Calculated properties

GGA-PBE gives orthorhombic BaMnSb in No. 62 a ΔE_f of -0.34 eV per atom.
GGA-PBE predicts that rhombohedral ordered Sn0.25Si0.75O2 in No. 160 has a calculated energy band gap of 3.06 eV.